Within HSE06 ΔSCF, a Si atom (bonded to 1 O at 1.69 Å, 1 N at 1.75 Å and 2 Si at 2.33 to 2.36 Å; bonded to the added O; 1.2 Å into the Si from the interface) at a regular Si-Si bond with added H and OH (charge 0; 1.0 Å into the Si from the interface) in a stack of nitrided SiO2 on Si(001) (remark: atoms' shifts narrowly missed their lab check; one small model of the interface; the frozen core made Si's shifts 12% too large in test molecules) is found to have an E_B(Si 2p, with defect) − E_B(Si 2p, same atom without defect) of 0.70 eV.
A Si atom (bonded to 1 O at 1.66 Å, 1 S at 2.13 Å and 2 Si at 2.29 to 2.31 Å; bonded to the added S; 0.8 Å into the Si from the Si/SiO2 interface at the channel's upper face) at a Si dangling bond (backed by two Si and one O) with added SH (charge 0; at the Si/SiO2 interface at the channel's upper face) in a stack of HfO₂/SiO₂ gate stack on Si(001) was studied in r²SCAN ΔSCF on HSE06 geometries (remark: atoms' shifts narrowly missed their lab check; one small model of the interface; the frozen core made Si's shifts 12% too large in test molecules), where its E_B(Si 2p, with defect) − E_B(Si 2p, same atom without defect) equals 0.28 eV.
Gallium replacing silicon complexed with a carbon-site vacancy in 4H-silicon carbide (4H polytype, charge -1, on the C site with 4 Si at 1.89 Å and the Si site with 4 C at 1.89 to 1.90 Å, atom: Si with 3 C at 1.88 to 1.97 Å, 1.9 Å from the defect) was studied in r²SCAN ΔSCF (remark: such values missed their lab check; the frozen core may make Si's shifts 10 to 20% too large), where its Si 2p core-level shift relative to the same site in the perfect crystal equals -1.28 eV, its Si 2p core-level binding energy shift relative to the average over Si sites in the perfect crystal equals -1.26 eV, its initial-state Si 2p binding-energy shift with respect to the corresponding site in the pristine crystal equals -0.66 eV and its screening contribution to the Si 2p binding-energy shift with respect to the corresponding site in the pristine crystal equals -0.62 eV.
Within PBEsol ΔSCF on r²SCAN geometries, a Si atom (bonded to 2 O at 1.63 to 1.71 Å, 1 N at 1.76 Å and 1 Si at 2.56 Å; 1.4 Å from the defect's centre; 2.0 Å into the amorphous SiO2 from the electrode's outer plane) at an O vacancy (2.0 Å into the amorphous SiO2 from the electrode's outer plane) in a stack of amorphous SiO2 between TiN(001) electrodes with 1.7 more O per nm² (remark: atoms' shifts narrowly missed their lab check; one small model of the interface; the frozen core made Si's shifts 12% too large in test molecules) is found to have an E_B(Si 2p, with defect) − E_B(Si 2p, same atom without defect) of -0.68 eV, a Si 2p core-level shift in the initial-state approximation, with respect to the same atom in the absence of the defect of -0.23 eV and a screening part of the defect-induced Si 2p core-level shift (same atom, with vs. without the defect) of -0.45 eV.